Calculated properties

ScHCl (R-3m) by optB88-vdW -> density of states N(E) averaged over approximately E_F ± 0.4 eV 0.267 states/eV per atom